An O atom (bonded to 3 In and 1 Zn; 2.77 Å from the defect) at interstitial H (charge -1; as H on metal; nearest metals Zn at 1.7 Å, Ga at 2.0 Å, Zn at 2.0 Å, Ga at 3.1 Å and Zn at 3.2 Å) in amorphous In-Ga-Zn oxide (In:Ga:Zn = 2:1:2) was studied in r²SCAN (remark: not checked against measurements; a learned potential made the glass; usually not the lowest form at this charge; without the cell's charged background, about 0.2 eV higher per unit of positive charge; with the core hole its sign may differ), where its initial-state O 1s core-level shift (CLS) from the mean O binding energy in the defect-free film equals 0.18 eV and its initial-state O 1s core-level shift (CLS) from the same atom's binding energy in the pristine structure equals 0.03 eV.
Within DD-PBE0 on HSE06 geometries, an yttrium–yttrium defect pair (Y(Hf)–Y(Hf)) in ferroelectric orthorhombic hafnia (charge -1, spin 1/2, about C1 symmetry, nucleus: Y with 7 O at 2.19 to 2.33 Å, part of the defect, 3.86 Å from the atom with the most spin) (remark: this charge is never the stable one; the electron may be partly the host's own; the isotropic part lacks core polarization) is found to have an A_iso(⁸⁹Y) of 0.49 MHz and an Y-89 axial HFCC b (A∥ = a_iso + 2b) of -0.04 MHz.
An O atom (bonded to 2 In and 2 Zn; 3.71 Å from the defect) at interstitial H (charge -1; as a hydroxyl; nearest metals In at 2.3 Å, Zn at 2.5 Å, In at 2.5 Å, In at 2.7 Å and Zn at 3.0 Å) in non-crystalline In–Ga–Zn oxide with [In]:[Ga]:[Zn] = 5:1:3 was studied in LAK on r2SCAN geometries (remark: such values missed their lab check; a learned potential made the glass; metals trap two of the electrons, and in HSE06 such forms are almost never as stable as charge +1; includes a lasting rearrangement of the glass), where its C_Q (e²qQ/h) of ¹⁷O equals 4.68 MHz.
Within ωB97X-D3(BJ), the reactant complex of the gas-phase protolysis Sc(Me-amd)Cp2 + N2H4 → Sc(NH2NH)Cp2 + HMe-amd (singlet; HMe-amd: N,N'-dimethylacetamidine, Me-amd: N,N'-dimethylacetamidinate) is found to have an entropy with respect to the infinitely separated reactants (298 K, 1 bar) of -184.5 J/(mol K) and a q_Hirshfeld (first reactant fragment) of -0.18 e.